{"compound": "MgLa2HfO6", "space_group": "R-3", "method": "HSE06", "electron effective mass [electron masses]": 1.51}
{"compound": "LuZnPO", "space_group": "C2/m", "method": "PBEsol", "electron effective mass [electron masses]": 0.33}
{"compound": "Mg2SeIBr", "space_group": "C2/m", "method": "SCAN", "remark": "doubtful", "electron effective mass [electron masses]": 0.41}
{"compound": "TaIrZn2", "space_group": "F-43m", "method": "r2SCAN+SOC", "remark": "doubtful: the gap is so narrow that the bands may be inverted", "electron effective mass [electron masses]": 0.87}
{"compound": "BeZn4Se3Te2", "space_group": "Imm2", "method": "PBEsol", "electron effective mass [electron masses]": 0.12}
{"compound": "Cs4ClF3", "space_group": "Pm-3m", "method": "PBEsol", "electron effective mass [electron masses]": 0.42}
{"compound": "TlHfS2Cl", "space_group": "P2_1/m", "method": "revTPSS", "remark": "doubtful", "electron effective mass [electron masses]": 0.84}
{"compound": "NaAg2TlSe2", "space_group": "P-3m1", "method": "HSE06", "electron effective mass [electron masses]": 0.09}
{"compound": "Cs2KCr3Te6", "space_group": "C2/m", "method": "r2SCAN+rVV10", "remark": "doubtful", "electron effective mass [electron masses]": 0.31}
{"compound": "KGaSe2", "space_group": "C2/c", "method": "r2SCAN+rVV10", "electron effective mass [electron masses]": 0.93}
{"compound": "Cs3H2F", "space_group": "I4/mmm", "method": "WC", "electron effective mass [electron masses]": 0.49}
{"compound": "Be2Zn2Te3S", "space_group": "Cm", "method": "LDA", "electron effective mass [electron masses]": 0.35}